Calculated properties

1. zinc blende gallium antimonide, Ga vacancy defect paired with H at an interstitial site (Vac_Ga–H_i), charge -2, C3v symmetry, local vibrational mode: the highest of 2, mainly a stretch of Sb-H: PBEsol at r2SCAN's lattice harmonic wavenumber (64-site cell, one k-point) 1713 cm-1
2. Si(100)-(2×1), with one Cl on each dimer atom, etch step F(g) → F (on its neighbour Si), with the surface's Si-Si (the named bond) parted (the first reaction of F• near the Si-Si dimer bond of (*Si)2(*SiCl)SiCl), 1.18 nm² cell: RPBE//r2SCAN+rVV10 (remark: not checked against measurements) reaction energy (from the separated reactants to the product) -3.21 eV
3. amorphous In-Ga-Zn oxide (In:Ga:Zn = 1:2:1), O atom (bonded to 2 In and 2 Zn; 2.98 Å from the defect) at an O vacancy holding two H (charge +2; as one H on metal and a hydroxyl; the missing O was bonded to 2 Ga and 1 Zn; nearest metals Ga at 1.7 Å, Zn at 2.1 Å, Ga at 2.9 Å, Ga at 3.1 Å and Zn at 3.3 Å): HSE06 on r2SCAN geometries (remark: such values missed their lab check; a learned potential made the glass; includes a lasting rearrangement of the glass) quadrupole coupling C_Q of ¹⁷O 1.85 MHz
4. beta-gallium oxide (space group No. 12), Hf substitutional on Ga paired with a Ga vacancy defect (HfGa–VGa), Ga sites: CN = 4 to O, d_avg = 1.84 Å, and CN = 4 to O, d_avg = 1.84 Å, M = 1 μB (q = -1), 0 μB (q = -2), metastable at q = -1: HSE06 (remark: it has rearranged away from the named sites; one charge is never the lowest (negative U); the carrier changes its orbital on the way; the host also self-traps holes; from an extrapolated curve; such barriers missed their lab check, and real ones can be far lower) classical capture barrier from the configuration-coordinate curves (hole capture at charge -2) 0.02 eV
5. adsorbate-free amorphous InGaZnO4, band of the rock of CH3 bonded to two Zn (mixed with the motion of the slab's own bonds; the lower in wavenumber of 2 such; one mode per cell) at the reacting site after the step AlMe2* → AlMe* + Me* (earlier: AlMe3 monomer dissociates at its bond to Me), simulation cell of 1.2 nm²: rev-vdW-DF2 (remark: such values missed their lab check in r2SCAN+rVV10; one small patch, and a learned potential made the glass; the product may have lower forms) harmonic wavenumber 592 cm-1
6. gallium zinc oxide (amorphous, 2 Ga per 1 Zn), Ga atom (bonded to 4 O; 3.64 Å from the defect) at an O vacancy holding two H (charge 0; as two H on metals; the missing O was bonded to 3 Ga; nearest metals Ga at 1.8 Å, Ga at 2.1 Å, Ga at 2.2 Å, Zn at 3.4 Å and Ga at 3.5 Å): r²SCAN (remark: not checked against measurements; a learned potential made the glass; with the core hole its sign may differ) initial-state Ga 1s binding-energy shift (relative to its element's mean in the defect-free film) -0.22 eV, initial-state Ga 1s binding-energy shift (relative to the same atom without the defect) 0.04 eV
7. Ir(COD)(Cp)(ads) → Ir(cyclo[CCH2CH2CHCHCH2CH2CH])(Cp)(ads) + H(ads) on Ir(100), cod: 1,5-cyclooctadiene: r2SCAN+rVV10//rev-vdW-DF2 (remark: this method puts whole depositions too far uphill; an adsorbate's ring lies on the surface, and has nearly left its metal) reaction energy (each species adsorbed separately) -3.69 eV
8. hydroxylated m-HfO2(-111) with terminal and bridging OH coverages of 2.3 and 2.3 nm⁻², Cu atom (in C5H12CuSi; bonded to 2 C, and to 2 O of the surface) of the adsorbed product of the step O-H* + Cu(hfac)(vtms) → O-Cu(vtms)* + Hhfac (vtms = vinyltrimethylsilane), adsorption density 0.76 nm⁻²: r2SCAN ΔSCF on r2SCAN+rVV10 geometries (remark: not checked against measurements; the product may have lower forms; less sure for a transition metal in a compound) core-level Cu 2p3/2 binding-energy shift (relative to Cu bonded to 2 O and 2 C in gaseous Cu(hfac)(vtms)) -1.19 eV, initial-state part of the Cu 2p3/2 shift (relative to Cu bonded to 2 O and 2 C in gaseous Cu(hfac)(vtms)) -0.25 eV, final-state (screening) part of the Cu 2p3/2 shift (relative to Cu bonded to 2 O and 2 C in gaseous Cu(hfac)(vtms)) -0.94 eV